DFT results

At the r2SCAN level, RbInW2O8 (space group P-3m1) shows an electron density of states mass of 14 m_e, an effective density of conduction states at 300 K of 1.3e+21 per cm³, a distance to the next conduction band of 0.22 eV, a hole mass of 3.7 m_e, a hole density of states mass of 10 m_e and an effective density of valence states at 300 K of 8.1e+20 per cm³.